With r2SCAN+rVV10, we obtain for Ni₂W (space group C2/m) an energy of formation of 0.06 eV per atom.
Calculations on Pt₃S₅Se (space group R3) with TPSS (remark: doubtful: it includes the strain energy of another functional's geometry) yield an energy of formation of -0.28 eV per atom.
With WC, we obtain for Ba₆O₈Sn (space group Fm3̄m) an energy of formation of -2.56 eV per atom.
Calculations on C₂CrN₂Nb₃ (space group P3m1) with DFT-PBEsol yield an energy of formation of -0.72 eV per atom.